Crystal; Space group; System; Theory; Result
Ti₂CoPd₂Si₄; #164; uniaxial [112̄0] strain of +0.8%; r2SCAN; "DOS within ~0.2 eV of EF 0.587 states/eV per atom; strain energy 0.455 meV per atom; tension-positive uniaxial stress 1.018 GPa"
CsCl-type tin telluride; -; under 4 GPa; HSE06; "DOS within ~0.2 eV of EF 0.574 states/eV per atom; mean Fermi velocity ⟨vF⟩ 9.647 10⁵ m/s"
NiAgCu2; P2/m; +2% biaxial strain in the (100) plane; r2SCAN; "DOS within ~0.2 eV of EF 0.471 states/eV per atom; mean Fermi velocity ⟨vF⟩ 5.407 10⁵ m/s; strain energy 7.858 meV per atom; average in-plane stress (tensile positive) 4.857 GPa"
Fe₃Ni; #10; uniaxial [100] strain of +1%; PBEsol; "DOS within ~0.2 eV of EF 1.004 states/eV per atom; mean Fermi velocity ⟨vF⟩ 2.702 10⁵ m/s; spin polarisation near the Fermi level -39.59 %; highest spin moment of any atom 2.473 μ_B; strain energy 0.967 meV per atom; tension-positive uniaxial stress 3.345 GPa"
TiVSTe₃; #156; -; r2SCAN+rVV10; "DOS within ~0.2 eV of EF 0.574 states/eV per atom; spin polarisation near the Fermi level 52.18 %; highest spin moment of any atom 1.724 μ_B"
VMo₃; #225; under 5 GPa; vdW-DF2; "DOS within ~0.2 eV of EF 0.595 states/eV per atom; mean Fermi velocity ⟨vF⟩ 6.069 10⁵ m/s; Hill-averaged shear modulus GH 96.84 GPa; Young's modulus E in the Hill approximation 255.4 GPa; C11 406.5 GPa; C12 148.6 GPa"
NpRh₂Ge₂; #139; -; PBEsol+SOC; "DOS within ~0.2 eV of EF 1.476 states/eV per atom; highest spin moment of any atom 3.281 μ_B; maximum absolute local orbital moment 3.290 μ_B"
Ba₂IrZnS₆; #225; -; SCAN+rVV10; DOS within ~0.2 eV of EF 1.244 states/eV per atom
Ti₂Nb₅; #166; -; r2SCAN; DOS within ~0.2 eV of EF 1.608 states/eV per atom
VReSe₄; #8; under 2 GPa; r2SCAN+D3(BJ); DOS within ~0.2 eV of EF 0.321 states/eV per atom
Eu2AuGe; Fm-3m; -; LDA (VWN); "DOS within ~0.2 eV of EF 2.909 states/eV per atom; mean Fermi velocity ⟨vF⟩ 0.932 10⁵ m/s; spin polarisation near the Fermi level 82.67 %; highest spin moment of any atom 6.646 μ_B"
Sr2N; R-3m; -; LDA; "DOS within ~0.2 eV of EF 0.329 states/eV per atom; mean Fermi velocity ⟨vF⟩ 4.583 10⁵ m/s"